[ωB97M-V/C-PCM//B3LYP-D4] Br₂-induced oxidation in water of the In–As linkage in an In(OH)₂(H₂O)–AsH₂ cluster representing InAs, stepwise oxidation mechanism, 3 additional explicit waters, etchant concentration 1 mol/L (remark: this method missed its lab check; another path, with a much lower barrier, may be taken instead; rough, as its top isn't a saddle; the metal has fewer neighbors than in many solids, so may react far more easily than its film; the metal may hold too few waters; ωB97M-V's barriers on metals are below measured ones): largest free energy barrier at 25 °C measured from the reactants or any preceding minimum = 16.9 kJ/mol, decadic logarithm of the Eyring–Polanyi rate per bond in s⁻¹ at 25 °C with etchant at 1 mol dm⁻³ = 9.8
[LC-ωPBE-D3(BJ)/SMD//B3LYP-D4] the aqueous cleavage of the Si-N bond of Si(NH2)2(OH)-NHSiH3 (a cluster model of silicon nitride) by OH⁻, 1 further explicit water, etchant at 1 mol/L, associative path (remark: this method missed its lab check; with so few waters the separated reactants lie too high, so the etchant seems too reactive; ωB97M-V's Si-N barriers are far below those from measured etch rates): largest free energy barrier at 25 °C measured from the reactants or any preceding minimum = 51.1 kJ/mol, decadic logarithm of the Eyring–Polanyi rate per bond in s⁻¹ at 25 °C with etchant at 1 mol dm⁻³ = 3.8
[ωB97M-V/SMD//B3LYP-D4] Si–F bond rupture in liquid water by H2O attack on SiH(SiH₃)₂–F (a model cluster for halogen-etched Si), associative pathway in pure water, 3 extra explicit H2O (remark: this method missed its lab check): largest free energy barrier at 25 °C measured from the reactants or any preceding minimum = 68.8 kJ/mol, log10 of the per-bond transition state theory rate in s⁻¹ at 25 °C in pure H2O = 0.7
[r2SCAN-D4/SMD//B3LYP-D4] Si-Si bond cleavage in SiH₂(OH)-SiH₂SiH₃ (a cluster model of silicon) by HF in aqueous solution, 3 extra explicit H2O, [etchant] = 1 M, associative alternative to the lowest pathway found (remark: this method missed its lab check): largest free energy barrier at 25 °C measured from the reactants or any preceding minimum = 78.8 kJ/mol
[LC-ωPBE-D3(BJ)/SMD//B3LYP-D4] neutral Si–Sn bond hydrolysis in Si(OH)₃–SnH₃ (SiGeSn cluster model) in water, 3 additional explicit water molecules, pure water, associative pathway, not the lowest one found (remark: this method missed its lab check): largest free energy barrier at 25 °C measured from the reactants or any preceding minimum = 67.0 kJ/mol
[r2SCAN-D4/SMD//B3LYP-D4] Sn–N bond scission in Sn(OH)₃-NHSn(OH)₃ (oxidized Sn nitride surface cluster) by aqueous HF in the presence of H₃O⁺, 3 additional explicit water molecules, 1 M preassociated etchant, incoming ligand binds to the metal first (remark: this method missed its lab check; the metal has fewer neighbors than in many solids, so may react far more easily than its film; the metal may hold too few waters; ωB97M-V's barriers on metals are below measured ones; forms with a further bridge, which can be much lower, were left out): largest free energy barrier at 25 °C measured from the reactants or any preceding minimum = 82.6 kJ/mol, lg(k/s⁻¹) per bond from Eyring theory at 25 °C and c(preassociated etchant) = 1 mol/L = -1.7
[r2SCAN-D4/SMD//B3LYP-D4] aqueous-phase water attack that cleaves the Si-C bond of a low-k carbon-doped oxide model (the Si(OH)₂F-CH₃ cluster), extra explicit H2O: 3, medium: pure water, mechanism: direct with no adduct (remark: this method missed its lab check): largest free energy barrier at 25 °C measured from the reactants or any preceding minimum = 163.1 kJ/mol, log10 of the per-bond transition state theory rate in s⁻¹ at 25 °C in pure H2O = -15.8
[r2SCAN-D4/SMD//B3LYP-D4] cleavage of the Si–Si bond in the Si cluster model SiH₂(SiH₃)-SiH₃ by aqueous F⁻, 1 further explicit water, etchant at 1 mol/L, associative path (remark: this method missed its lab check; rough, as its top isn't a saddle; with so few waters the separated reactants lie too high, so the etchant seems too reactive): largest free energy barrier at 25 °C measured from the reactants or any preceding minimum = 64.6 kJ/mol, decadic logarithm of the Eyring–Polanyi rate per bond in s⁻¹ at 25 °C with etchant at 1 mol dm⁻³ = 1.5